Simulation summary

In2Ga5Sb7 (space group I-4m2)
functional: PET-OMAD-S (machine-learned potential)
wavenumber of the lowest-lying optical phonon at the Brillouin zone centre (negative if imaginary): 30.75 1/cm
average κ$_L$ at room temperature: 9.513 W/m·K
lattice thermal conductivity κ$_⊥$ (normal to c) at room temperature: 11.09 W/m·K
orientation-averaged phonon thermal conductivity at room temperature for isotopically pure material: 9.600 W/m·K

Ti4AuAg (space group P4/mmm)
functional: DFT (PBEsol)
remark: without LO-TO splitting
top zone-centre optical mode: 302 1/cm